crystal, symmetry, system, method, electron affinity [eV]
monoclinic CdISb, P2₁/m, "ultrathin sheet, 1 layer", TASK, 4.44
rhombohedral AlAsCdSe, R3m, "(112̄0)-oriented surface, 6.2 Å film", TASK, 3.73
orthorhombic AgInSe₃Sn, Cmcm, "(110)-oriented surface, 11.3 Å film", HISS, 4.77
orthorhombic BaBi₂CaZn, Cmc2₁, "(100)-oriented surface, 9.5 Å film", PBEsol, 3.16
rhombohedral Cd₃HgS₂Se₂, R3m, "(112̄0)-oriented surface, 10.5 Å film", HSE06, 4.33
monoclinic Se₆TeTi₂, C2/m, "ultrathin sheet, 2 layers", r²SCAN+D3(BJ), 5.26
Cd3HgSe4, Pmc21, "(110) surface, 11.3 Å film", HLE17, 5.36
monoclinic ClSV, C2/m, "ultrathin sheet, 1 layer", optPBE-vdW, 5.16